Computed values

We ran r²SCAN on NaAgLiSb in P63mc (remark: without LO-TO splitting) and found that its top zone-centre optical mode is 328 1/cm.